Computed values

## α-cristobalite SiO2(101) slab bearing 4.9 single silanols (≡Si-OH) per square nanometer of surface, band of the O-H stretch of weakly hydrogen-bonded OH bonded to Hf and Si (one mode per cell) at the reacting site after the step O-HfCl3* + H2Se → O-HfCl2(SeH)* + HCl (earlier: HfCl4 binds at O-H and loses Cl as HCl), supercell cross-section 1.6 nm²
r²SCAN+rVV10 results
remark: the product may have lower forms
bond length averaged over the stretching bonds: 0.977 Å
longitudinal Cartesian force constant between the bonded atoms: 43.4 eV/Å²
hydrogen-bonded H···O separation: 2.24 Å